Calculated properties

- Ba1 Mg3 [P6₃/mmc]: GGA-PBEsol (remark: doubtful: the cell is unstable against strain in DFT) elastic constant C11 -18.64 GPa, elastic constant C12 58.74 GPa, elastic constant C13 15.84 GPa, elastic constant C33 47.01 GPa, elastic constant C44 6.46 GPa
- Cu1 P1 Y1 [P-62m]: PET-OMat-S (machine-learned potential) elastic constant C11 99.84 GPa, elastic constant C12 112.0 GPa, elastic constant C13 72.32 GPa, elastic constant C33 175.3 GPa, elastic constant C44 64.36 GPa
- TiCu4 [I4/m]: EAM (force field) elastic constant C11 112.1 GPa, elastic constant C12 55.75 GPa, elastic constant C13 55.96 GPa, elastic constant C33 75.59 GPa, elastic constant C44 41.00 GPa
- Hg1 Pb2 Se4 Sn1 [R-3m]: PET-OMat-S (machine-learned potential) (remark: doubtful: the cell is unstable against strain in DFT) elastic constant C11 40.56 GPa, elastic constant C12 66.24 GPa, elastic constant C13 39.69 GPa, elastic constant C33 66.70 GPa, elastic constant C44 -26.95 GPa
- CaLaS2F [P4/nmm]: GGA-PBEsol (remark: doubtful: the cell is unstable against strain in DFT) elastic constant C11 106.0 GPa, elastic constant C12 40.99 GPa, elastic constant C13 43.00 GPa, elastic constant C33 93.72 GPa, elastic constant C44 -37.49 GPa
- Bi1 P1 Y2 [P4/nmm]: PET-MAD-S 1.6 (machine-learned potential) (remark: doubtful: the cell is unstable against strain in DFT) elastic constant C11 -1379 GPa, elastic constant C12 1496 GPa, elastic constant C13 25.03 GPa, elastic constant C33 71.44 GPa, elastic constant C44 6.64 GPa
- Ge1 Hf3 Sn2 [P3m1]: HSE06 (remark: doubtful: the cell is unstable against strain in DFT) elastic constant C11 90.83 GPa, elastic constant C12 57.68 GPa, elastic constant C13 74.83 GPa, elastic constant C33 176.8 GPa, elastic constant C44 -426.6 GPa
- Ca1 P2 Sn1 [I-42d]: HSE06 (remark: doubtful: the cell is unstable against strain in DFT) elastic constant C11 113.4 GPa, elastic constant C12 44.67 GPa, elastic constant C13 38.87 GPa, elastic constant C33 28.86 GPa, elastic constant C44 22.21 GPa
- Al1 Au2 Pt1 [I-4m2]: vdW-DF-C09 (remark: doubtful: the cell is unstable against strain in DFT) elastic constant C11 150.1 GPa, elastic constant C12 255.8 GPa, elastic constant C13 162.8 GPa, elastic constant C33 237.0 GPa, elastic constant C44 43.92 GPa
- Cd1 Hf1 N2 [R-3m]: PET-OMat-S (machine-learned potential) (remark: doubtful: the cell is unstable against strain in DFT) elastic constant C11 248.7 GPa, elastic constant C12 71.78 GPa, elastic constant C13 77.90 GPa, elastic constant C33 410.3 GPa, elastic constant C44 -10.56 GPa
- NiRuAl2 [I-4m2]: MACE-MPA-0 (machine-learned potential) (remark: doubtful: the cell is unstable against strain in DFT) elastic constant C11 186.3 GPa, elastic constant C12 245.5 GPa, elastic constant C13 120.8 GPa, elastic constant C33 266.1 GPa, elastic constant C44 72.98 GPa
- Ga2 S6 Sr3 [I4/mmm]: SevenNet-0 (machine-learned potential) elastic constant C11 58.72 GPa, elastic constant C12 62.37 GPa, elastic constant C13 30.96 GPa, elastic constant C33 95.35 GPa, elastic constant C44 17.53 GPa
- Nb1 Ti2 Zn3 [P4/mmm]: SevenNet-0 (machine-learned potential) elastic constant C11 150.9 GPa, elastic constant C12 151.0 GPa, elastic constant C13 132.4 GPa, elastic constant C33 191.2 GPa, elastic constant C44 56.52 GPa
- Ca1 P4 Pt2 [I4/mmm]: GGA-PBEsol (remark: doubtful: the cell is unstable against strain in DFT) elastic constant C11 211.9 GPa, elastic constant C12 69.07 GPa, elastic constant C13 92.79 GPa, elastic constant C33 176.2 GPa, elastic constant C44 -13.81 GPa
- PtPdAl2 [Fm-3m]: SevenNet-l3i5 (machine-learned potential) elastic constant C11 135.7 GPa, elastic constant C12 173.3 GPa, elastic constant C44 39.72 GPa
- Al1 C1 Mo2 [R-3m]: PET-OMat-S (machine-learned potential) elastic constant C11 247.6 GPa, elastic constant C12 74.82 GPa, elastic constant C13 143.5 GPa, elastic constant C33 272.5 GPa, elastic constant C44 -8.91 GPa
- Ag2 Sr1 Te2 [P-3m1]: MACE-MPA-0 (machine-learned potential) (remark: doubtful: the cell is unstable against strain in DFT) elastic constant C11 49.98 GPa, elastic constant C12 32.87 GPa, elastic constant C13 23.76 GPa, elastic constant C33 55.67 GPa, elastic constant C44 -16.95 GPa
- Cl2 H1 Tl1 [R-3m]: PET-MAD-S 1.6 (machine-learned potential) elastic constant C11 16.86 GPa, elastic constant C12 13.29 GPa, elastic constant C13 13.91 GPa, elastic constant C33 21.08 GPa, elastic constant C44 -0.13 GPa
- Ag1 Cu1 Sc1 Si1 [F-43m]: PET-MAD-S 1.6 (machine-learned potential) elastic constant C11 104.3 GPa, elastic constant C12 105.3 GPa, elastic constant C44 7.36 GPa
- YPd2Ga [Fm-3m]: PET-OMAD-S (machine-learned potential) elastic constant C11 137.7 GPa, elastic constant C12 107.1 GPa, elastic constant C44 -21.74 GPa
- F6 Y1 Zr1 [Fm-3m]: SevenNet-0 (machine-learned potential) elastic constant C11 219.3 GPa, elastic constant C12 12.27 GPa, elastic constant C44 -1.14 GPa
- LuAu2In2 [I4/mmm]: PET-OMat-S (machine-learned potential) (remark: doubtful: the cell is unstable against strain in DFT) elastic constant C11 85.42 GPa, elastic constant C12 99.13 GPa, elastic constant C13 61.42 GPa, elastic constant C33 151.8 GPa, elastic constant C44 4.68 GPa
- Ag2 Au2 Cu1 Sn1 [R3m]: PET-MAD-S 1.6 (machine-learned potential) elastic constant C11 113.4 GPa, elastic constant C12 90.80 GPa, elastic constant C13 71.91 GPa, elastic constant C33 78.34 GPa, elastic constant C44 -1.31 GPa
- Ag1 H5 Rb4 [R-3m]: GGA-PBEsol (remark: doubtful: the cell is unstable against strain in DFT) elastic constant C11 -33.23 GPa, elastic constant C12 72.84 GPa, elastic constant C13 11.99 GPa, elastic constant C33 41.93 GPa, elastic constant C44 13.59 GPa
- Cs3 Se1 Ta1 Te3 [R3m]: PET-OMat-S (machine-learned potential) elastic constant C11 13.11 GPa, elastic constant C12 6.80 GPa, elastic constant C13 7.33 GPa, elastic constant C33 17.13 GPa, elastic constant C44 4.59 GPa
- Hg2 Mg3 O5 [I4/mmm]: PET-OMAD-S (machine-learned potential) (remark: doubtful: the cell is unstable against strain in DFT) elastic constant C11 235.0 GPa, elastic constant C12 89.17 GPa, elastic constant C13 62.49 GPa, elastic constant C33 122.7 GPa, elastic constant C44 -100.2 GPa
- C3 Ge1 Pb3 Sn1 [R3m]: PET-OMAD-S (machine-learned potential) elastic constant C11 121.3 GPa, elastic constant C12 47.70 GPa, elastic constant C13 59.56 GPa, elastic constant C33 90.96 GPa, elastic constant C44 -11.02 GPa
- Cu1 Na2 O2 Rb1 [I4/mmm]: PET-MAD-S 1.6+D3(BJ) (machine-learned potential) elastic constant C11 78.31 GPa, elastic constant C12 23.42 GPa, elastic constant C13 37.79 GPa, elastic constant C33 41.48 GPa, elastic constant C44 -5.31 GPa
- Hg1 Li1 Rb1 Te1 [F-43m]: AM05 (remark: doubtful: the cell is unstable against strain in DFT) elastic constant C11 34.66 GPa, elastic constant C12 11.24 GPa, elastic constant C44 -21.47 GPa
- Au1 F6 Nb1 [Fm-3m]: LDA (remark: doubtful: the cell is unstable against strain in DFT) elastic constant C11 51.99 GPa, elastic constant C12 38.86 GPa, elastic constant C44 -4.10 GPa
- CaCN2 [C2/m]: GGA-PBEsol elastic constant C11 103.0 GPa, elastic constant C12 38.42 GPa, elastic constant C13 56.79 GPa, elastic constant C33 212.6 GPa, elastic constant C44 6.70 GPa
- Co1 Mn4 Pd1 [P4/mmm]: MACE-MPA-0 (machine-learned potential) elastic constant C11 113.3 GPa, elastic constant C12 114.8 GPa, elastic constant C13 101.6 GPa, elastic constant C33 115.6 GPa, elastic constant C44 95.27 GPa